Crystal; Symmetry; System; Method; Remark; Result
reaction Ru(cymene)(chd)* → Ru(cymene)* + chd* on Ru(10-15) precovered with 5.9 CO per nm²; -; 1.69 nm² cell, chd: 1,3-cyclohexadiene, cymene: p-cymene; optB88-vdW//rev-vdW-DF2; the same calculation in rev-vdW-DF2 missed its lab check on clean surfaces' barriers; transition-state energy relative to that on the clean surface, both referenced to the gas phase 1.45 eV
gaseous In(CH2SiMe3)Cl2; -; name: dichloro(trimethylsilylmethyl)indium; binary-encounter-Bethe (BEB) theory on G0W0 levels//ωB97X-D3(BJ); not checked against measurements; electron energy at the ionization cross section maximum 70 eV
hexagonal CrSi2; P6222; C40, tension ∥ [10-10], all other σij = 0; PBEsol; -; "true tensile stress at 1% strain 3.80 GPa; true tensile stress at 2.5% strain 8.83 GPa; true tensile stress at 5% strain 15.5 GPa; true tensile stress at 7.5% strain 20.2 GPa; true tensile stress at 10% strain 23.5 GPa; true tensile stress at 12.5% strain 25.3 GPa"
(001)-oriented monoclinic HfO2 on amorphous SiO2; -; "Hf atom (bonded to 6 O at 1.92 to 2.35 Å; 3.4 Å from the defect's centre; 1.2 Å into the monoclinic HfO2 from the interface) at an O vacancy (charge 0; 3.4 Å into the monoclinic HfO2 from the interface) in a stack"; PBEsol ΔSCF on HSE06 geometries; "atoms' shifts narrowly missed their lab check; one small model of the interface; the frozen core made Hf's shifts 21% too large in test molecules"; "Hf 4f core-level shift relative to the same atom in the defect-free structure -0.20 eV; Hf 4f core-level shift in the initial-state approximation, with respect to the same atom in the absence of the defect -0.03 eV; final-state contribution to the Hf 4f core-level shift relative to the same atom without the defect -0.17 eV"
O(2×1)/Mo(110) with threefold-hollow adsorption at θ_O = 0.5; -; "N atom (in C8H21N2Si; bonded to H, C and Si) of reacted SiH2(NHtBu)2 (split into C8H21N2Si (on O) and H (on Mo)), at a coverage of 0.55/nm²"; r2SCAN+rVV10; other products may be lower; "r(N-H) 1.01 Å; r(N-C) 1.48 Å; r(N-Si) 1.68 Å; vertical position with respect to the top non-H surface atom prior to adsorption 2.6 Å"
amorphous InGaZnO4 of low density (4.75 g/cm³); -; "Zn atom (neighbours O at 1.96, 2.00, 2.01 and 2.02 Å; nearest metal Zn at 2.87 Å; 3.45 Å from the defect) at an O vacancy holding one H (charge 0; as H on metal; the missing O was bonded to 2 In and 1 Zn; nearest metals In at 2.1 Å, Zn at 2.5 Å, In at 2.5 Å, Zn at 2.6 Å and Zn at 3.7 Å)"; r2SCAN; "a learned potential made the glass; this form is never the stable one in HSE06"; "s-projected atomic spin population (PAW sphere) 0.002 electrons; p-orbital spin population in the atom's PAW sphere 0.002 electrons; nd↑ − nd↓ in the atom's PAW sphere 0.001 electrons"
dissociation SiH2Cl2* → SiH2Cl* + Cl* on the mixed Ni/Si-terminated NiSi(111) surface precovered with 1.9 dmap per nm²; -; 1.54 nm² cell, dmap: 1-dimethylamino-2-propoxide; optB88-vdW//rev-vdW-DF2; "the same calculation in rev-vdW-DF2 missed its lab check on clean surfaces' barriers; an adsorbed state may be short-lived; only a state on top of the layer, and a chemisorbed one may have been missed; the layer has a lower arrangement that the search missed; the barrier may be too high, as the path starts above the reactants' lowest state; only an estimate, as no saddle converged"; forward activation barrier from the adsorbed reactant 0.58 eV
fluorite CaF2; -; Cu(i), in the lowest-lying minimum on its diffusion path; HSE06; "a rival form or path lies close; not checked against measurements"; "trace of the relaxation volume tensor for q = +2, EF at the VBM 21.2 Å³; charge-state +2 relaxation volume, Fermi level pinned to the conduction band edge 45.6 Å³"
gas-phase reaction Zr(N(CH3)2)4 + CH3 → Zr(CH3NCH2)(N(CH3)2)3 + CH4; -; -; PW6B95-D3(BJ)//ωB97X-D3(BJ); the same calculation in ωB97M-V missed its lab check on activation energies; ΔH‡ (298 K, doublet path, vs. separated reactants) 19.6 kJ mol⁻¹
silicon monovacancy near the interface of Al2O3 with the (001) face of silicon; -; 8.6 Å inside the Si at interface 1, the upper (001) face against Al2O3, a site bonded to 4 Si, Fermi level at Si VBM, with Si as reservoir; r2SCAN; "one site in one model; not checked against measurements"; ΔHf (q = -2) 5.15 eV
H-covered GaP(001)-2×2; -; neutral Be atom on Ga's site, one H on each dimer, 1.18 nm² cell; r2SCAN+rVV10; -; "average bond length between Be in the second atomic layer and its host neighbors 2.20 Å; average Be bond length to host neighbours, 4th atomic layer 2.17 Å; average bond length between a Be atom in the sixth atomic layer and its host neighbors 2.21 Å; mean length of the Be atom's bonds to the host (in the eighth atomic layer) 2.20 Å; mean length of the Be atom's bonds to the host (in the tenth atomic layer) 2.21 Å"
chlorinated rutile TiO2(110), with 2.6 terminal Cl and 2.6 bridging Cl per nm²; -; "O atom (bonded to H and C, and to Ti of the surface; donating an H bond to Cl) of intact adsorbed MeOH, at a coverage of 0.87/nm²"; PBEsol ΔSCF on r2SCAN+rVV10 geometries; its lab check passed, but had no case like this; "EB(O 1s) (adsorbate-free surface E_vac = 0, calibrated to one experimental line) 539.25 eV; O 1s relative binding energy (substrate line set to zero) 2.72 eV"
amorphous-phase MgAl2O4; -; one Ar atom, at one cell's bottleneck, in a ring of 4 Al, 1 Mg and 5 O atoms, centred 1.29 Å from the nearest atom of the undisturbed glass, closest contact Ar to Al 2.23 Å; r2SCAN on r2SCAN+rVV10 geometries; "not checked against measurements; a learned potential made the glass; bonds of the glass change; a lower path may be missing"; "overall permeation barrier along the optimal minimum-energy path (MEP) through the glass, referenced to the isolated gas species 5.66 eV; energy barrier for diffusion along the easiest path through the glass (highest point minus lowest-energy site) 3.57 eV"
outward diffusion of O at the ferromagnetic Co(0001) surface; -; the most weakly bound atom of an adsorbed layer of 4.2 O atoms/nm² (2 per cell), with the others left on the surface, from its most stable site 2.15 to 4.3 Å deep to that up to 2.15 Å deep; RPBE on rescaled rev-vdW-DF2 geometries; "not checked against measurements; a lower route may have been missed"; overall barrier height excluding zero-point energy 1.30 eV
wurtzite AlN; -; (S(N) + Ti(Al)) complex, charge +1, spin 1/2, about Cs symmetry, nucleus: S with 3 Al at 2.21 Å and 1 Ti at 2.36 Å, part of the defect, 2.36 Å from the atom with the most spin; r2SCAN on HSE06 geometries; -; "³³S quadrupolar coupling constant CQ 0.77 MHz; Voronoi atomic spin population ρ 0.028 electrons"
YAG (Y3Al5O12); Ia-3d; Ce on Al's site, on the 16a site with 6 O neighbours at a mean 1.92 Å, with chemical potentials relative to the elements of 0 eV for Ce and 0 eV for Al; r2SCAN with HSE06 band edges; "not converged with the cell's size; not checked against measurements"; "formation energy in the +1 charge state with the Fermi level at the valence band maximum -2.41 eV; formation energy in the 0 charge state with the Fermi level at the valence band maximum 1.57 eV; formation energy in the -1 charge state with the Fermi level at the valence band maximum 8.03 eV; ΔHf (EF = E_VBM + Eg/2) 0.72 eV"
HfI4(ads) on HfN(100) with Hf/N termination; -; -; detailed balance with unit sticking on RPBE//rev-vdW-DF2; the same calculation in rev-vdW-DF2 missed its lab check on binding energies; "base-10 logarithm of the desorption rate constant in s⁻¹ at 200 °C -9.8; base-10 logarithm of the desorption rate constant in s⁻¹ at 300 °C -4.9; base-10 logarithm of the desorption rate constant in s⁻¹ at 400 °C -1.5"
bare Al(111) surface; -; ordered monolayer of the thiol C11H24S (R-SH → RS* + ½ H2, R = undecyl), coverage 4.84 molecules nm⁻², 1 per surface cell; r2SCAN+rVV10 on rev-vdW-DF2 geometries; "this kind of calculation missed its lab check; such changes were mostly too negative; a thicker slab binds a little more weakly"; work function difference (coated minus uncoated) -1.01 eV
isolated Co_ad on pseudomorphic Co_2ML/Rh(111); -; -; transition-state theory on r2SCAN+rVV10 with PBEsol's prefactor; "not checked against measurements; a lower route may have been missed; it's partly embedded in the top layer; the added element's arrangement is assumed; the prefactor is assumed, and may be tenfold off"; "exchange rate per path with a surface atom at 25 °C 1.7e+08 s⁻¹; exchange rate per path with a surface atom at 100 °C 1.4e+09 s⁻¹; exchange rate per path with a surface atom at 250 °C 1.6e+10 s⁻¹; exchange rate per path with a surface atom at 400 °C 6.2e+10 s⁻¹"
reaction Pt(CH3)2(CO)2* → Pt(CH3)2(CO)* + CO* on Si-terminated PtSi(011) (axes b < a < c) precovered with 5.7 Cl per nm²; -; slab cell with a surface area of 1.58 nm²; harmonic transition-state theory on rev-vdW-DF2; "this method missed its lab check on clean surfaces' barriers; may be too fast, as any rise to the separated fragments isn't counted"; log10(sr) at 300 °C, with sr the reactive sticking coefficient without blocking by the layer -11.4
short-circuited capacitor of tetragonal P4mm PbZr0.5Ti0.5O3(001) with Ir-terminated IrAl(001) electrodes; -; 16 cation planes thick, ending in (Zr,Ti)O2 below and PbO above, ordered alloy, CsCl-type IrAl strained to fit the film, abrupt single-domain model, polarized toward the top interface; r2SCAN+rVV10; "not checked against measurements; the electrode is strained by up to 5.7%; sensitive to the k-mesh"; D (mid-film) 84.6 μC/cm2
HfZrO4; Pc; W on Hf's site next to Y on Zr's site, an ordered alloy, in its lowest form at each charge; r2SCAN; "the supercell may bias an open shell's anisotropy; not checked against measurements"; "rate of change of formation energy with (001) in-plane biaxial tensile strain at charge 0 -38 meV/%; strain coefficient of the formation energy for uniaxial stress along [100], tension positive, charge state q = 0 -3 meV/%"
[Sc(C6H6O7)(H2O)4]⁺ dissolved in water; -; "pentagonal bipyramidal, singlet, ligand bound by 1 alcohol OH and 2 carboxyl O, protonated at carboxyl O and coordinated alcohol O; ligand, in any protonation state: citrate"; B3LYP-D4/C-PCM with 12 explicit outer waters; -; "mean Sc–O_carboxyl distance 2.128 Å; ⟨r(Sc–OH_alcohol)⟩ 2.248 Å; ⟨r(Sc–OH2)⟩ 2.191 Å; H-bond count with outer waters (solute as donor) 9; number of hydrogen bonds donated to the solute by outer-shell water molecules 4"
zinc-blende ZnS(110), with one H2S for each top Zn, a third of them split into SH and H; -; band of the S-H stretch of SH bonded to Zn (one mode per cell) at the reacting site before the step S-H* + HfCl4 → S-HfCl3* + HCl, 1.2 nm² cell; PBEsol; -; harm. freq. 2581 1/cm
wurtzite-type AlN containing Si at 6.25% of cation sites and charge-balancing cation vacancies at 2.08% of cation sites; -; (0001) film, in-plane biaxial strain -1%, a single quasi-random Al44Si3N48 configuration, best (lowest) unconstrained path found for reversing P in 48 f.u.; PBEsol; not checked against measurements; polarisation switching barrier 71.0 meV per formula unit
monoclinic As2Se3; P21/c; Ba(As), Wyckoff site 4e with 3 Se neighbors at an average distance of 2.42 Å, chemical potentials set to those of the pure elements; r2SCAN+rVV10 with HSE06 band edges; not checked against measurements; "ΔHf (EF = E_VBM + Eg/2) -3.34 eV; favored charge state for the Fermi level at the gap center -1 e"
amorphous SiO_x (x = 1.75) in a supercell of composition Si40O70; -; one N2 molecule, at the minimum-energy site of one simulation cell, centre 3.4 Å from the closest atom of the guest-free glass, closest contact N···O = 3.31 Å; r2SCAN+rVV10; "not checked against measurements; the glass is a bond-switching model"; "incorporation energy E_inc (free-gas reference, negative means bound) -0.31 eV; zero-point correction to the dissolution energy 0.01 eV"
a-Ga-Zn-O (cation ratio Ga:Zn = 1:1); -; "O atom (bonded to 4 Zn; 3.20 Å from the defect) at an O vacancy (charge 0; the missing O was bonded to 2 Ga and 1 Zn; nearest metals Ga at 1.6 Å, Zn at 1.7 Å, Ga at 2.8 Å, Zn at 3.0 Å and Ga at 3.2 Å)"; LAK on r2SCAN geometries; "such values missed their lab check; a learned potential made the glass"; C_Q (e²qQ/h) of ¹⁷O -3.75 MHz
cubic GaAl3P4; P-43m; Zr(Ga), alloy with ordered site occupancies; HSE06; "a further charge may be stable; this method missed its lab check"; "max. stable charge state q 1 e; lowest stable defect charge state 0.00 e"
aqueous cleavage of the Si-H bond of SiH2(CH3)-H (a cluster model of hydrogen-rich SiC or SiCO) by F⁻; -; explicit solvation by 3 further H2O, 1 mol dm⁻³ etchant, by an associative mechanism; ωB97M-V/SMD//B3LYP-D4; this method missed its lab check; "ΔG‡ component at 25 °C from the electronic energy in vacuum 7.8 kJ mol⁻¹; continuum solvation contribution to the Gibbs energy of activation at 25 °C 54.3 kJ mol⁻¹; zero-point energy contribution to the Gibbs free energy of activation at 25 °C -1.9 kJ mol⁻¹; thermal enthalpy contribution to the Gibbs free energy of activation at 25 °C -2.0 kJ mol⁻¹; entropy correction (-TΔS) to the Gibbs activation energy at 25 °C 50.6 kJ mol⁻¹"
α-cristobalite SiO2(101) surface with 4.9 single silanol groups per nm²; -; "band of the bend of OH bonded to Si (mixed with the rock of CH3 bonded to N; the higher in wavenumber of 2 such; one mode per cell) at the reacting site after the step Hf-O-H* + SiH(NMe2)3 → Hf-O-SiH(NMe2)2* + HNMe2 (earlier: HfCl4 binds at O-H and loses Cl as HCl, then H2O replaces the grafted group's Cl with OH, releasing HCl (three times)), 1.6 nm² per periodic cell"; r2SCAN+rVV10; "not checked against measurements; the product may have lower forms"; infrared band strength per cell for out-of-plane polarisation 31 km/mol
calcium-doped Hf0.5Zr0.5O2 in the polar Pca2_1 phase, Ca on 6.25% of cation sites with compensating V_O on 3.12% of O sites; -; in-plane cell vectors of the polar phase's (001) plane scaled by -2% biaxial strain, own orientation of lowest energy, one special quasi-random Hf15Zr15Ca2O62 cell; PBEsol; not checked against measurements; theoretical energy gap (counting any defect levels) 3.59 eV